When Ga1 Mo1 Zn2 (P4/mmm, #123) is calculated with vdW-DF2, the formation energy is 0.12 eV per atom.
We ran PBEsol on I4 Mg1 Rb2 (I4/mmm, #139) and found that its formation energy is -1.46 eV per atom.
When Ag1 Au2 C6 Li1 Na2 (C2, #5) is calculated with HSE06, the formation energy is 0.28 eV per atom.
We ran LDA on Ag1 Ga3 Sc2 (P3m1, #156) (remark: doubtful: it includes the strain energy of another functional's geometry) and found that its formation energy is -0.58 eV per atom.